Simulation summary

HSE06-D3(BJ)//r2SCAN+rVV10 run on α-cristobalite SiO2(101) surface with 4.9 single silanol groups/nm², reaction La-O-H* + GaMe3 → La-O-GaMe2* + CH4 (next cycle's ligand exchange; following O-H* + LaCp3 → O-La(C5H5)2* + CpH and then O-La(C5H5)2* + H2O → O-La(C5H5)(OH)* + CpH and then O-La(C5H5)(OH)* + H2O → O-La(OH)2* + CpH; the grafted La is bonded to two O and two OH of the surface), simulation cell of area 1.63 nm² (remark: the starting surface has a lower form) finished: E_LUMO of the reacted slab vs. vacuum (any gas-phase product removed) = -1.13 eV